compound & symmetry & theory & magnetization M [μB per atom] \\
\hline
Sr$_2$Fe(BO$_3$)$_2$ & C2/m & r²SCAN+U & 0.00 \\
ferberite (iron(II) tungstate) & P2/c & r²SCAN+U & 0.00 \\
MgFe4Al8 & I4/mmm & r2SCAN meta-GGA & 0.57 \\
Zr2Ti3In3 & Immm & r2SCAN meta-GGA & 0.00 \\
SrCrO3 & P21/m & r²SCAN+U & 0.00 \\
LiFeGeO$_4$ & Imma & r²SCAN+U & 0.00 \\
Rb$_2$InCrI$_6$ & I4/m & r²SCAN+U+rVV10 & 0.00 \\
Mn$_6$CoRu & Cmmm & r2SCAN meta-GGA & 1.11 \\
Na2LaNpS4 & P2/m & r2SCAN meta-GGA & 0.00 \\
Y$_2$MnPdO$_6$ & P2$_1$/c & r²SCAN+U & 0.50 \\
Ca$_2$PdAuN & P4/mmm & r2SCAN meta-GGA & 0.00 \\
Ba$_4$CrAs$_4$ & P4$_2$/nmc & r²SCAN+rVV10 & 0.00 \\